Q: What does PBE give for a two-dimensional structure of HfZrSeS₃?
A: The mean distance to the nearest neighbour is 2.580 Å, the height between the outermost atoms is 3.279 Å, the lattice constant a is 7.388 Å, the lattice constant b is 12.79 Å, the mean distance from Se to its 3 nearest neighbours is 2.690 Å and the mean distance from S to its 3 nearest neighbours is 2.566 Å.